| Crystal | Space group | Method | Remark | Magnetic moment [Bohr magnetons per atom] |
|---|---|---|---|---|
| CuBe3AlTe5 | P1 | r2SCAN+rVV10 | - | 0.00 |
| Li2CaTiO4 | I-42m | hybrid DFT (HSE06) | - | 0.00 |
| K3NaNi2O4 | C2/m | r2SCAN+U | - | 0.00 |
| SrAg2SiSe4 | I222 | DFT (r2SCAN) | - | 0.00 |
| monoclinic ErNiO3 | - | r2SCAN+U | 4f moments left out | 0.20 |
| NaAgSb2 | Pna21 | hybrid DFT (HSE06) | - | 0.00 |
| Ba2Hf3O8 | C2/m | DFT (r2SCAN) | - | 0.00 |
| YInSn2 | P4/mmm | DFT-PBEsol | - | 0.00 |
| chalcopyrite ZnGeAs2 | - | hybrid DFT (HSE06) | - | 0.00 |
| VRu3 | Pm-3m | DFT-PBEsol | - | 0.00 |
| Sc3Ni2Os4 | Cmcm | DFT (r2SCAN) | the magnetic order is undecided | 0.06 |
| NaZn2(HPO4)(PO4) | P-1 | r2SCAN+rVV10 | - | 0.00 |
| FeCoNi4 | C2/m | DFT (r2SCAN) | - | 1.24 |
| Pb4Sn2TaAsO13 | P21 | DFT (r2SCAN) | - | 0.00 |
| AlSb | P-421m | r2SCAN+rVV10 | - | 0.00 |
| Mn2GeO6 | P42/mnm | r2SCAN+U | - | 0.00 |
| Zn2AsI | I-42d | DFT (r2SCAN) | - | 0.00 |
| Mg2PtAuSnSb | R3m | DFT-PBEsol | - | 0.00 |
| RbPrCdS3 | P63mc | DFT (r2SCAN) | 4f moments left out | 0.00 |
| NiNb2O6 | Pbcn | r2SCAN+U | the magnetic order is undecided | 0.22 |
| Ba4Au3Sn31 | R3m | DFT (r2SCAN) | - | 0.00 |
| CoSbSe | P213 | DFT (r2SCAN) | - | 0.00 |
| Ba2SiSb2As2 | Fdd2 | DFT (r2SCAN) | - | 0.00 |
| Zn(NH2)Cl | Pna21 | DFT (r2SCAN) | - | 0.00 |
| ErLuTe2 | R-3m | DFT (r2SCAN) | 4f moments left out | 0.00 |
| Y3Au3Sb4 | I-43d | DFT (r2SCAN) | - | 0.00 |
| Sr3GeS2 | C2/m | r2SCAN+rVV10 | - | 0.00 |
| TlCaTiNbO6 | R3 | DFT (r2SCAN) | - | 0.00 |
| Rh4ZnAl3 | Im-3m | DFT (r2SCAN) | - | 0.00 |
| CsBaBiUO7 | Imma | hybrid DFT (HSE06) | - | 0.00 |
| ScTa4C4 | I4/m | DFT-PBEsol | - | 0.00 |
| Cr2S3 | R-3c | DFT (r2SCAN) | - | 1.20 |